Simulation summary

At the r²SCAN level, oxygen-vacancy–hydrogen complex near the interface of an amorphous Hf0.5Zr0.5O2 film on amorphous SiO2 (1.2 angstroms inside the Hf0.5Zr0.5O2 (amorphous) from interface 1) (remark: one site in one model; shallow levels aren't counted; the passivant doesn't stay bonded at the defect; includes a wider rearrangement of the stack) shows a stable charge state at the a-Hf0.5Zr0.5O2 VBM of 3 e and a defect charge state with the Fermi level at the conduction band edge of amorphous Hf0.5Zr0.5O2 of 1 e.